Simulation summary

GeSb4Se4 [#164]
functional: r2SCAN
density: 5.62 g/cm³
energy above competing phases: 46 meV/atom
cohesive energy: 2.86 eV/atom
states at Fermi level: 0.01 per eV per atom

ZnWF6 [#148]
functional: r2SCAN
remark: the magnetic order is undecided
magnetic moment: 0.00 μB per atom

MnSnF4 [#2]
functional: r2SCAN+U
volume: 14.6 Å³ per atom

WIr2 [#62], (010) slab
functional: r2SCAN
work function: 5.21 eV